Calculated properties

| formula | symmetry | system | functional | result |
|---|---|---|---|---|
| As1 Er1 La1 P1 | R3m, no. 160 | - | SevenNet-0 (machine-learned potential) | enthalpy of formation -1.56 eV per atom |
| As1 Cl1 Cu1 Ga1 | I212121, no. 24 | - | DFT-PBE | volume 23.4 Å³ per atom |
| C1 Ge1 Si1 Sn1 | Cm, no. 8 | at 10 GPa | DFT (LDA) | volume 16.1 Å³ per atom |
| Mn3PtF8 | P-42m | - | DFT-PBE | largest single-site spin moment (m_max) 4.509 μ_B |